Computed values

Pd2Au (Immm), +6.75% shear strain between [100] and [010]
functional: PBE
minimum optical phonon frequency ω_min at the Γ point (imaginary modes negative): 87.78 cm^-1